Calculated properties

- Pt₂Si₃ in P6₃/mmc, No. 194: DFT (r2SCAN) energy of the lowest-lying plasmon 19.28 eV
- RuSi in Immm: DFT (r2SCAN) energy of the lowest-lying plasmon 23.64 eV, VLT (10 nm film) 37 %, width of the hyperbolic frequency range 0.38 eV
- Ta₃Ni₂Si in Fd-3m, No. 227: DFT (r2SCAN) energy of the lowest-lying plasmon 19.26 eV
- IrGe₄ in Ccce, No. 68: DFT (r2SCAN) energy of the lowest-lying plasmon 18.35 eV, width of the hyperbolic frequency range 0.00 eV
- La₂Pt₄Al₃Si in P-4m2, No. 115: DFT (r2SCAN) energy of the lowest-lying plasmon 13.88 eV
- Ni₈Si in I4/mmm, No. 139: DFT (r2SCAN) energy of the lowest-lying plasmon 17.24 eV
- half-Heusler TiNiSb: DFT (r2SCAN) energy of the lowest-lying plasmon 15.92 eV
- Mg3Rh4Al in P4/mmm: DFT (r2SCAN) energy of the lowest-lying plasmon 16.03 eV
- YIr₃P in I4mm, No. 107: DFT (r2SCAN) energy of the lowest-lying plasmon 17.20 eV
- SrPt5Si2 in Immm: DFT (r2SCAN) energy of the lowest-lying plasmon 15.65 eV, width of the hyperbolic frequency range 0.00 eV
- Hf₄GaSi₃ in Pmm2, No. 25: DFT (r2SCAN) energy of the lowest-lying plasmon 18.02 eV, width of the hyperbolic frequency range 0.00 eV